First-principles data

We ran rev-vdW-DF2//r2SCAN+rVV10 on the reaction O-H* + O-HfI3* → (O)2HfI2* + HI (later ligand exchange; following O-H* + HfI4 → O-HfI3* + HI; the grafted Hf is bonded to one O and one OH of the surface) on OH-covered a-SiO$_{2}$ with 4.1 OH nm⁻² (1.45 nm² cell) (remark: r2SCAN+rVV10 missed its lab check on barriers; one patch of a glass that a learned potential made) and found that its activation barrier is 0.53 eV, its reverse barrier (from the adsorbed products) is 0.33 eV and its overall barrier (largest rise from any state to a later one, desorption included) is 0.57 eV.